Simulation summary

Task: estimate the PBEsol ΔSCF on r2SCAN+rVV10 geometries result for a surface Ta atom (bonded to 5 N, and to C of the adsorbate; 0.6 Å below the adsorbate-free surface's top heavy atom; one of 2 alike) beside intact adsorbed hexafluoroacetylacetone (enol) on bare cubic TaN(100), distorted (coverage 0.65 per nm²) (remark: its lab check passed, but had no case like this; the thin slab distorts; the surface is metastable, as it has a lower form; the slab is probably too thin, so it may be 0.4 eV off).
Answer: ΔBE(Ta 4f7/2) vs. the substrate peak -0.28 eV

Task: estimate the HSE06 ΔSCF on r2SCAN+rVV10 geometries result for a Ta atom (in C8H24N4Ta; bonded to 4 N, and to O of the surface) of reacted Ta(NMe2)5 (split into C8H24N4Ta (on O) and C2H6N (on Si)) on dried amorphous SiO2 surface with strained, exposed Si and a free OH density of 1.4 nm⁻² (surface coverage 0.69 nm⁻²) (remark: not checked against measurements; one small patch, and a learned potential made the glass; the surface is metastable, as it has a lower form; other products may be lower; less sure for a transition metal in a compound).
Answer: core-level Ta 4f7/2 binding-energy shift (relative to Ta bonded to 5 N in gaseous Ta(NMe2)5) 0.83 eV